Computed values

HISS + transition-state theory with r2SCAN prefactors run on V_O in a-In-Ga-O (In:Ga = 1:2), number of atoms: 180, sample index: 7 (remark: a learned potential made the glass; not checked against measurements) finished: log10 of the pre-exponential factor of the diffusion coefficient in cm²/s, q = +2, from 100 to 400 °C = 0.0
DD-PBE0 + transition-state theory with r2SCAN prefactors run on H interstitial in an amorphous In-Zn mixed oxide (In:Zn = 1:3 by moles of metal), number of atoms: 153, sample index: 2 (remark: a learned potential made the glass; the activation energy is too high, to judge by measurements) finished: log10 of the pre-exponential factor of the diffusion coefficient in cm²/s, q = +1, from 100 to 400 °C = -0.4
HSE06 (relaxed in HSE06) + transition-state theory with r2SCAN prefactors run on H_i in amorphous InGaZnO4 with a low mass density of 5.24 g/cm³, number of atoms: 168, sample index: 6 (remark: a learned potential made the glass; the activation energy is too high, to judge by measurements) finished: log10 of the pre-exponential factor of the diffusion coefficient in cm²/s, q = +1, from 100 to 400 °C = -1.3